Calculated properties

With mBEEF, we obtain for the (11$\bar{2}$0) surface plane of NbCu$_{2}$ intermetallic (P6/mmm, hexagonal) (t$_{film}$ = 4.2 Å) a density of states within about 0.2 eV of the Fermi level of 1.153 states/eV per atom. With LDA, we obtain for the (100) surface plane of Pb$_{4}$AsI$_{5}$ (C2/m, monoclinic) (t$_{film}$ = 9.6 Å) a theoretical band gap of 0.70 eV.